Simulation summary

HSE06 run on hexagonal elpasolite Cs2NaAlF6 in R-3m finished: electronic permittivity = 2.13, refractive index = 1.46, birefringence = 0.007, reflectance below the gap = 0.035, electronic polarisability = 10.6 Å³ per formula unit
HSE06 run on mullite-type YMn2O5 finished: electronic permittivity = 5.26, refractive index = 2.29, birefringence = 0.304, reflectance below the gap = 0.154, electronic polarisability = 12.3 Å³ per formula unit
HSE06 run on Y3InO6 in Cmc21, no. 36 finished: electronic permittivity = 3.89, refractive index = 1.97, birefringence = 0.081, reflectance below the gap = 0.107, electronic polarisability = 16.1 Å³ per formula unit
r2SCAN and r2SCAN+rVV10 run on Ge2OF4 in Cc, no. 9 finished: electronic permittivity = 2.40, ionic permittivity = 3.78, refractive index = 1.55, birefringence = 0.043, reflectance below the gap = 0.046, electronic polarisability = 8.67 Å³ per formula unit
HSE06 run on GaPSeS3 in P1 finished: electronic permittivity = 5.21, refractive index = 2.28, birefringence = 0.073, reflectance below the gap = 0.153, electronic polarisability = 20.0 Å³ per formula unit
r2SCAN+U and HSE06 run on Zn2Ni11O13 in Immm, no. 71 finished: electronic permittivity = 4.98, ionic permittivity = 7.97, refractive index = 2.23, birefringence = 0.009, reflectance below the gap = 0.145, electronic polarisability = 32.7 Å³ per formula unit
HSE06 run on Ca3GeS4 in Pmm2, no. 25 finished: electronic permittivity = 6.37, refractive index = 2.52, birefringence = 0.287, reflectance below the gap = 0.187, electronic polarisability = 27.8 Å³ per formula unit
HSE06 run on KPb2Br5 in I4/mcm, no. 140 finished: electronic permittivity = 4.52, refractive index = 2.13, birefringence = 0.238, reflectance below the gap = 0.130, electronic polarisability = 31.8 Å³ per formula unit [experiment: KPb2Br5 (monoclinic, P21/c): refractive index = 2.247 (at 630 nm, greatest principal value)]
HSE06 run on HfO(SO4) in Pnma finished: electronic permittivity = 2.64, refractive index = 1.62, birefringence = 0.063, reflectance below the gap = 0.057, electronic polarisability = 9.36 Å³ per formula unit
HSE06 run on CuCrHfS4 in Imma, no. 74 finished: electronic permittivity = 8.51, refractive index = 2.92, birefringence = 0.086, reflectance below the gap = 0.239, electronic polarisability = 22.3 Å³ per formula unit
HSE06 run on Ba2ScAlO5 in Cm, no. 8 finished: electronic permittivity = 3.50, refractive index = 1.87, birefringence = 0.019, reflectance below the gap = 0.092, electronic polarisability = 15.2 Å³ per formula unit
HSE06 run on Sm2GeB2O8 in Pbcn finished: electronic permittivity = 3.41, refractive index = 1.85, birefringence = 0.050, reflectance below the gap = 0.088, electronic polarisability = 15.1 Å³ per formula unit